Calculated properties

* GeNi4O8Ti [F-43m, #216]: HSE03 magnetic moment 0.57 μB per atom
* MoS6Se2W3 [P3m1, #156], under uniaxial strain of +1.5% in the [11-20] direction: optB88-vdW harmonic mean of the directional hole effective masses 0.782 m0, energy relative to the unstrained structure 2.642 meV/atom, uniaxial tensile stress (negative in compression) 2.925 GPa
* barium calcium molybdenum oxide Ba2CaMoO6 [Fm-3m, #225]: DFT (r2SCAN) ΔEf -2.97 eV atom⁻¹
* PtNi3Si8 [Cmmm]: PET-OMat-S (machine-learned potential) bulk modulus K 141 GPa
* magnesium cadmium tin phosphide MgCdSn2P4 [I-4, #82], under biaxial strain of +3% in the (001) plane: DFT (PBEsol) lattice constant a 6.066 Å, unit cell dimension c 11.07 Å, density ρ 4.061 g/cm3, average nearest-neighbor distance 2.540 Å, minimum first-shell coordination distance d_min of Cd 2.588 Å, longest Cd–neighbour distance in the first coordination sphere 2.588 Å
* BiSbSe3 [Pnma], -3% uniaxial strain along [010]: r2SCAN+D4 calculated E_gap 0.89 eV
* Br2CsISn perovskite [P4/mmm, #123], under uniaxial strain of +1% in the [110] direction: DFT (r2SCAN) atomic volume 42.9 Å³ per atom
* LiNbO3 [Pm-3m]: DFT (r2SCAN) density ρ 4.042 g/cm3, average nearest-neighbor distance 2.128 Å, lattice constant a 3.931 Å, average distance from the Li site to its 12 nearest neighbors 2.780 Å [experiment: LiNbO3 (ilmenite, R3c): density 4.628 g/cm³ (single crystal)]
* Ga3AlS6 [R3]: DFT (PBEsol) (remark: doubtful) ε(0) 22.8
* TaNbO5 [Pmc21], +1.2% biaxial strain in the (010) plane: DFT (PBEsol) lattice constant a 3.601 Å, unit cell dimension c 12.12 Å, density ρ 4.732 g/cm3, average nearest-neighbor distance 1.856 Å, minimum first-shell coordination distance d_min of Ta 1.814 Å, longest Ta–neighbour distance in the first coordination sphere 2.048 Å
* Ge2N2O [Imm2], -1.5% uniaxial strain along [010]: HSE06@PBE calculated lowest direct bandgap 4.306 eV
* wurtzite BeTe: DFT (LDA) atomic volume 21.3 Å³ per atom
* ordered Ga0.5Al1.5O3 [R3, #146]: DFT (r2SCAN) lowest zone-centre optic mode frequency (negative when imaginary) 221.6 cm⁻¹
* ordered Zr0.5Ti0.5I4 [P2, #3]: DFT (PBE) harmonic mean of the directional hole effective masses 0.582 m0
* tin cadmium magnesium selenide Sn3CdMgSe5 [Cm, #8]: DFT (LDA) (remark: doubtful: the gap is so narrow that the bands may be crossed or inverted) calculated E_gap 0.13 eV
* cubic BaCl2, under uniaxial strain of +1.5% in the [001] direction: DFT (PBEsol) ε(0) 7.6 [experiment: unstrained BaCl2 (Pnma): static permittivity 9.81 (298 K)]